Calculated properties

We ran r2SCAN meta-GGA on a vacancy of O next to interstitial H in α-Al2O3 (R-3c) (charge -3) (remark: such values missed their lab check, which had only other elements) and found that its initial-state Al 2p binding-energy shift from the perfect crystal (one atom 3.1 Å from the defect's centre, the higher in value of 2 sorts there) is -0.99 eV.
When interstitial oxygen in AlN (aluminum nitride) (charge state 0) is calculated with r2SCAN meta-GGA (remark: such values missed their lab check, which had only other elements), the initial-state Al 2p binding-energy shift from the perfect crystal (one atom 1.7 Å from the defect's centre) is 0.01 eV, the initial-state Al 2p binding-energy shift from the perfect crystal (one atom 1.8 Å from the defect's centre) is 0.17 eV, the initial-state Al 2p binding-energy shift from the perfect crystal (mean over 2 atoms 2.7 Å from the defect's centre) is -0.15 eV, the initial-state Al 2p binding-energy shift from the perfect crystal (mean over 2 atoms 2.8 Å from the defect's centre) is -0.01 eV, the initial-state Al 2p binding-energy shift from the perfect crystal (one atom 3.4 Å from the defect's centre) is 0.07 eV and the initial-state Al 2p binding-energy shift from the perfect crystal (one atom 3.8 Å from the defect's centre) is 0.15 eV.